Simulation summary

With r2SCAN, we obtain for NiMn5S8 in F-43m a d(log moment)/d(log volume) of 0.71 and a bulk modulus under hydrostatic loading of 74.2 GPa.

Calculations on Mg3Mn4S8 in C2/m with r2SCAN yield a d(log moment)/d(log volume) of 0.20 and a bulk modulus under hydrostatic loading of 72.7 GPa.

Calculations on NbCoIrZn in F-43m with r2SCAN yield a d(log moment)/d(log volume) of 1.10 and a bulk modulus under hydrostatic loading of 217 GPa.

With r2SCAN, we obtain for CaYMgZn in P4mm a d(log moment)/d(log volume) of 0.41 and a bulk modulus under hydrostatic loading of 38.5 GPa.